Calculated properties

Compound  Symmetry  System  Method  Remark  Result  measured
hcp ruthenium  P63/mmc, #194  +0.75% (10-10) biaxial strain  DFT-r2SCAN  -  length of lattice vector c 4.296 Å; density 12.26 g/cc; avg. NN distance rNN 2.655 Å; distance from ruthenium to the closest atom in its first coordination shell 2.655 Å; longest Ru bond length in the first coordination shell 2.729 Å; relative change in the (10-10) interplanar spacing -0.455 %  unstrained Ru (P63/mmc): density = 12.2 g/cm³ (at STP); unstrained Ru (hexagonal, P63/mmc): a = 2.71, c = 4.28 Å
Mn3Co6Ga2Sn  P-3m1  -  DFT-PBEsol  -  density of electronic states g(E) within roughly 0.4 eV on either side of the Fermi level 0.551 states/eV per atom; maximum spin magnetic moment on a single atom 2.853 μB  -
Cu3YBa2O8  P4/mmm, #123  -  AM05  -  theoretical band-gap energy 0.00 eV  -
AlInO3  R32, #155  -  PBE+D3  doubtful: it includes the strain energy of another functional's geometry  enthalpy of formation -2.24 eV per atom  -
graphite (carbon)  P63/mmc, #194  -0.8% (0001) biaxial strain  DFT (LDA)  without LO-TO splitting  highest-frequency Γ mode without LO–TO splitting 1659 cm-1  unstrained C (graphite, P63/mmc): highest zone-centre phonon = 1587 cm⁻¹ (single crystal, E1u mode, infrared-active)
Mo4S3Se4Te  Pm, #6  -0.5% uniaxial strain parallel to [010]  PBE+D3(BJ)  -  theoretical band-gap energy 0.54 eV  -
Al4GaNiMn2  Pmmm, #47  -  DFT-PBE  -  density of electronic states g(E) within roughly 0.2 eV on either side of the Fermi level 0.469 states/eV per atom; near-EF spin polarization -16.58 %; maximum spin magnetic moment on a single atom 2.539 μB  -
AlRuLa2O6  P4/mmm, #123  -  CHGNet 0.3.0 (machine-learned potential)  -  volume per atom 11.9 Å^3/atom  -